Simulation summary

Hf adatom on Rh(110) | r2SCAN+rVV10 (remark: this method missed its lab check on barriers; the adatom is metastable, as it's lower once it enters or rearranges the surface; the slab's magnetism may be an artefact) | hopping diffusion barrier in the easiest direction 0.245 eV | hopping diffusion barrier in the second easiest direction 1.796 eV | barrier for exchange with a surface atom 0.343 eV
monoclinic ZrO₂, complex formed by an Al-on-Zr substitution and interstitial H (Al_Zr–Hᵢ), charge -1, spin 1/2, about C1 symmetry, nucleus: Zr with 7 O at 2.08 to 2.25 Å, 3.31 Å from the atom with the most spin | PBEsol on HSE06 geometries (remark: not checked against measurements; this charge is never the stable one) | quadrupole coupling eQVzz/h of ⁹¹Zr -17.5 MHz
α-In₂Se₃-type monolayer of AlGaTe₃ (Te-Al-Te-Ga-Te from the bottom), relaxed from a polar start, fourfold metal below and sixfold above | GGA-PBEsol (remark: not checked against measurements; the polar form is unstable; another form is lower than the polar one) | lattice constant 4.075 Å
Si2N2O in Cmc21, Cr on Si's site, net spin 3 μB at charge -1 and 4 μB at charge -2 | HSE06 | mass-weighted displacement ΔQ between the charge states (-1/-2) 1.68 amu^½ Å | largest displacement of an atom between the charge states (-1/-2) 0.18 Å
OH-terminated α-cristobalite SiO₂(101), 4.9 single SiOH/nm², reaction O-Fe(iPr-amd)* + H2 → O-FeH* + HiPr-amd (co-reactant's ligand exchange; following O-H* + Fe(iPr-amd)2 → O-Fe(iPr-amd)* + HiPr-amd; the grafted Fe is bonded to one O and one OH of the surface; iPr-amd = N,N'-diisopropylacetamidinato), 1.63 nm² cell | ωB97M-V//r2SCAN+rVV10 (remark: r2SCAN+rVV10 missed its lab check on barriers; a lower path may exist) | activation barrier (from the adsorbed state) 0.83 eV | transition-state energy (relative to the separated reactants) 0.74 eV | reverse barrier (from the adsorbed products) 1.03 eV | overall barrier (largest rise from any state to a later one, desorption included) 1.69 eV
Al(N(CH3)2)3 adsorbed on Al-terminated RuAl(100) precovered with 1.9 chd per nm², 1.61 nm² cell, chd: 1,3-cyclohexadiene | RPBE//rev-vdW-DF2 (remark: the same calculation in rev-vdW-DF2 missed its lab check on clean surfaces) | adsorption energy (negative if bound) 1.16 eV | change in adsorption energy from the clean surface (positive if weaker) 2.31 eV
loss of the cyclic CCHCHCHCH ligand from adsorbed Ru(cyclo-CCHCHCHCH) to the Ru(101̄1) surface, leaving Ru* | harmonic transition-state theory on r2SCAN+rVV10//rev-vdW-DF2 (remark: the same calculation in rev-vdW-DF2 missed its lab check on barriers; an adsorbate's ring lies on the surface, and has nearly left its metal) | log10 of the forward rate constant in s⁻¹ (200 °C) 5.6 | log10 of the forward rate constant in s⁻¹ (300 °C) 7.0 | log10 of the forward rate constant in s⁻¹ (400 °C) 7.9
a-InZnO (In:Zn = 2:1), O atom (bonded to 3 In and 1 Zn at 2.03 to 2.34 Å), defect-free, quenched sample 8 | r²SCAN (remark: such values missed their lab check; a learned potential made the glass) | quadrupole coupling C_Q of ¹⁷O 3.02 MHz | field-gradient asymmetry η 0.44
hydroxylated m-HfO₂(1̄11) slab with 2.3 singly coordinated and 2.3 bridge-bonded OH groups per nm² of surface, Cr atom (in C5CrO5; bonded to 5 C, and to O of the surface) of the adsorbed product of the step Cr(CO)6 → Cr(CO)5* + CO, coverage 0.76 per nm² | r2SCAN+rVV10 (remark: the product may have lower forms) | shortest bond length Cr-C 1.83 Å | longest bond length Cr-C 1.93 Å | bond length Cr-O (to the surface) 2.17 Å | height above the adsorbate-free surface's top heavy atom 1.9 Å
aqueous [CeF₄(H₂O)₃]⁻ + F⁻ ⇌ [CeF₅]²⁻ + 3 H₂O | PBE0-D3(BJ)/SMD//B3LYP-D4 with no outer waters (remark: the same calculation in ωB97M-V/SMD missed its lab check; the method's mean absolute error on like measurements is 10.0 log units) | log10 of the binding constant at 25 °C 12.4
anatase TiO₂, Sn-on-Ti substitution (Sn_Ti) | r²SCAN (remark: this charge state isn't settled) | Bader charge of the Sn atom (defect charge +2) 2.63 e
an N vacancy with added 2 H near the interface of Si3N4 on the polar faces of GaN, 1.4 Å into the GaN from interface 1, the Ga face, (0001), of GaN against Si3N4 | HSE06 (remark: one site in one model; its depth differs with its charge; this method missed its lab check) | isotropic Ga-69 hyperfine coupling of the atom with the most spin (charge state 0) 1580.9 MHz
perovskite SrHfO₃ with 1 La and 1 Li both substituting for Sr per 8 formula units, lowest arrangement found, stress-free, space group Pm, pseudocubic axes a ≤ b ≤ c | PBEsol on r2SCAN+rVV10 geometries (remark: not checked against measurements) | mean Born effective charge of Li along a 1.25 e | mean Born effective charge of Li along b 1.07 e | mean Born effective charge of Li along c 1.18 e | mean Born effective charge of Hf along a 5.69 e | mean Born effective charge of Hf along b 5.59 e | mean Born effective charge of Hf along c 5.66 e
a-GaZnO (Ga:Zn = 1:5), O atom (bonded to 4 Zn; 2.80 Å from the defect) at interstitial H (charge +1; as a hydroxyl; nearest metals Zn at 2.4 Å, Zn at 2.4 Å, Zn at 2.5 Å, Zn at 2.6 Å and Zn at 2.8 Å) | r²SCAN (remark: such values missed their lab check; a learned potential made the glass; includes a lasting rearrangement of the glass) | quadrupole coupling C_Q of ¹⁷O 2.17 MHz | field-gradient asymmetry η 0.39
amorphous InGaZnO_x (In/Ga/Zn molar ratio 3/1/1), Ga atom (bonded to 5 O at 1.82 to 2.14 Å), defect-free, quenched sample 7 | r²SCAN (remark: such values missed their lab check; a learned potential made the glass) | quadrupole coupling C_Q of ⁷¹Ga -28.7 MHz | field-gradient asymmetry η 0.30
RuO₂(110) surface without adsorbates, reaction NH3 → NH2* + H* (dissociative adsorption), 1.18 nm² cell | rev-vdW-DF2//r2SCAN+rVV10 (remark: not checked against measurements; its electronic state is in doubt; r2SCAN+rVV10's magnetism here may be an artefact) | adsorption energy before reaction (negative if bound) -1.81 eV | reaction energy (from the separated reactants to the product) -1.27 eV
surface step H₂O* + O* → 2 OH* on the Mo(110) surface at a preadsorbed O coverage of 8.0 nm⁻², 1.12 nm² cell | harmonic transition-state theory on optB88-vdW//rev-vdW-DF2 (remark: the same calculation in rev-vdW-DF2 missed its lab check on clean surfaces' barriers; the layer rearranges into a higher form than its reference, and a lower one may exist) | log10 of the forward rate constant in s⁻¹ (200 °C, per site at unit coverages) 8.2 | log10 of the forward rate constant in s⁻¹ (300 °C, per site at unit coverages) 9.0 | log10 of the forward rate constant in s⁻¹ (400 °C, per site at unit coverages) 9.5 | log10 of the backward rate constant in s⁻¹ (300 °C, per site at unit coverages) 6.8
Mg at the Σ27 (115)[1-10] symmetric tilt grain boundary in fcc Cu, 1.0 solute atoms per nm² | RPBE (remark: the same calculation in r2SCAN missed its lab check; may depend on the cell's size) | segregation energy from its most stable site in bulk Cu (negative if bound) (most stable site) -0.43 eV
clean Ta(110) surface, C atom (in CH3In; bonded to 3 H and In) of reacted InMe3 (split into CH3In (on Ta) and 2 × CH3 (on Ta)), coverage 0.81 per nm² | r2SCAN on r2SCAN+rVV10 geometries (remark: other products may be lower) | Bader charge of C (ground state) -0.35 e
diamond-cubic Ge in Fd-3m, Bi on Ge's site next to Si on Ge's site, at the measured lattice, charge +1, C3v symmetry, local vibrational mode: the highest of 2, 2-fold degenerate | r²SCAN | share of the mode's kinetic energy (on the defect's Si) 0.80 | share of the mode's kinetic energy (on a Ge 2.39 Å from the defect's Si, the highest in share of 3 such) 0.07 | share of the mode's kinetic energy (on a Ge 2.39 Å from the defect's Si, the 2nd highest in share of 3 such) 0.07 | share of the mode's kinetic energy (on a Ge 2.39 Å from the defect's Si, the 3rd highest in share of 3 such) 0.07
elementary step SiH₂Cl₂* → SiHCl₂* + H* on the Si termination of NbSi₂(101̄2) at 5.2 nm⁻² I precoverage, 1.53 nm² cell | harmonic transition-state theory on rev-vdW-DF2 (remark: this method missed its lab check on clean surfaces' barriers; the surface itself rearranges; the layer rearranges into a higher form than its reference, and a lower one may exist; the barrier may be far too high, as the top wasn't joined to the reactant; no saddle, as the path falls straight to the products) | log10 of the forward rate constant in s⁻¹ (200 °C) 7.6 | log10 of the forward rate constant in s⁻¹ (300 °C) 8.2 | log10 of the forward rate constant in s⁻¹ (400 °C) 8.7
a shorted capacitor of polar (Pca21) Hf0.5Zr0.5O2 (001) between Mo(110) electrodes, 8 cation planes thick, ordered alloy, bcc Mo strained to fit the film, abrupt single-domain model, polarization counted from cubic fluorite, polarized from bottom to top, with one added O atom between cation planes 5 and 6 from the bottom, one per 79 Å², neutral cell, planes counted from the interface that the polarization points away from | r2SCAN+rVV10 (remark: not checked against measurements; the added atom left the layer that it was put in; the defect may be spread over several sites) | density of states at the Fermi level in cation plane 7 0.0071 per eV per cation | density of states at the Fermi level in cation plane 8 0.16 per eV per cation
diffusion of the pair of substitutional Si and a vacancy on Al sites along the Σ5 (310)[001] symmetric tilt grain boundary in CsCl-type IrAl | GGA-PBEsol (remark: not checked against measurements) | segregation energy from the same defect in bulk IrAl (negative if bound) -0.30 eV
amorphous InGaZnO4 of low density (5.24 g/cm³), O atom (neighbours Ga at 1.79 Å (which has 4 O), Ga at 1.92 Å (5 O), In at 2.23 Å (4 O); 3.41 Å from the defect) at an O vacancy with one H 3.9 Å away (charge 0; as H on metal; the missing O was bonded to 1 In, 2 Ga and 1 Zn; the metals nearest to the vacant site are In at 2.0 Å, Zn at 2.3 Å, Zn at 2.4 Å, In at 2.6 Å and Zn at 3.5 Å) | HSE06 on r2SCAN geometries (remark: not checked against measurements; a learned potential made the glass; it may ionize in a larger cell; this form is never the stable one in HSE06) | isotropic ¹⁷O hyperfine coupling -45.5 MHz | principal ¹⁷O hyperfine value (smallest in size) -38.2 MHz | principal ¹⁷O hyperfine value (middle in size) -38.5 MHz | principal ¹⁷O hyperfine value (largest in size) -59.9 MHz